monoclinic NdS₂(100) covered by cubic Laves phase PrPt₂(100); r2SCAN+rVV10 (remark: this method failed a lab check: work of separation); work of separation W_sep 1.61 J/m^2
Cmm2 V2MoO8(010) on Cmcm Ta3N5(001); r2SCAN+rVV10; work of separation W_sep 1.41 J/m^2; closest atomic contact across the interface 1.98 angstrom; interface dipole (ID) 1.96 eV
tetragonal Cu₂ZnGeS₄(001) covered by hexagonal TaB₂(0001); r2SCAN+rVV10 (remark: this method failed a lab check: work of separation); work of separation W_sep 2.85 J/m^2
tetragonal GeO₂(100) covered by monoclinic LuNbO₄(010); r2SCAN+rVV10; work of separation W_sep 0.228 J/m^2; closest atomic contact across the interface 2.69 angstrom; interface dipole (ID) 0.0554 eV
Fm-3m CaSe(100) on F-43m SiC(110); r2SCAN+rVV10; work of separation W_sep 0.627 J/m^2; closest atomic contact across the interface 2.56 angstrom; interface dipole (ID) -1.54 eV
4H SiC(101̄0) covered by hexagonal Mg(101̄0), coincidence cell 3; r2SCAN+rVV10 (remark: this method failed a lab check: work of separation); work of separation W_sep 2.50 J/m^2
α-GaGeTe(0001) covered by cubic Ar(111); r2SCAN+rVV10; work of separation W_sep 0.126 J/m^2; closest atomic contact across the interface 3.93 angstrom; interface dipole (ID) -0.0927 eV
tetragonal AlInP₂(112) [zincblende (110)] covered by cubic BAs(110); r2SCAN+rVV10; work of separation W_sep 1.56 J/m^2; closest atomic contact across the interface 1.94 angstrom; interface dipole (ID) 0.581 eV